We ran r²SCAN on a Zn atom (bonded to 4 O; 3.82 Å from the defect) at an O vacancy (charge +2; the missing O was bonded to 2 In and 1 Ga; nearest metals Ga at 1.9 Å, In at 2.4 Å, In at 2.6 Å, Ga at 3.5 Å and Ga at 3.5 Å) in a-InGaZnO4 (cooling rate 270 K/ps) (remark: such values missed their lab check; a learned potential made the glass) and found that its quadrupole coupling C_Q of ⁶⁷Zn is -21.3 MHz and its field-gradient asymmetry η is 0.64.